Ti_6 on unpassivated Si(100) p(2×2) (buckled-dimer reconstruction), lowest-energy isomer identified, without surface reaction
functional: PBEsol
remark: the same calculation in r2SCAN+rVV10 missed its lab check; an atom lies within the surface; the intact adatom is only metastable; a larger cell may hold a lower, longer shape; rests on an intact structure that is metastable against reacting with the surface; a cluster fell apart in this method; the flat form isn't level
energy gain per atom on clustering of isolated adatoms (positive if clustering is favorable): -0.10 eV
dissociation energy for loss of one atom as an isolated adatom: 0.06 eV

Rh6 adsorbed on NH<sub>2</sub>-terminated α-cristobalite SiO<sub>2</sub>(101) with 4.9 groups per nm², lowest-energy isomer identified, without surface reaction
functional: r2SCAN+rVV10
remark: this method missed its lab check; may include a change of the surface itself; the surface is metastable, as it has a lower form
energy gain per atom on clustering of isolated adatoms (positive if clustering is favorable): 1.08 eV
dissociation energy for loss of one atom as an isolated adatom: 1.85 eV
per-atom energy with the bulk metal as zero: 2.48 eV
per-atom atomization energy of the supported cluster, to free atoms and the bare surface: 3.31 eV